DFT results

Q: What does DFT (r2SCAN) give for the (110) surface plane of Au$_{2}$Y (#139) (top layer Au2Y, then Au2Y)?
A: The mean in-plane tensile surface stress is 1.7 N/m.